Computed values

r2SCAN meta-GGA run on Mg at the Σ27 (115)[1-10] symmetric tilt grain boundary in fcc Cu, substituting for Cu, 3.01 solute atoms per nm² (remark: may depend on the cell's size) finished: shortest Mg-Mg distance = 2.53 Å, shortest Mg-Cu distance = 2.63 Å, Bader charge of the Mg solute = 1.52 e, expansion normal to the boundary, relative to the clean one = 0.14 Å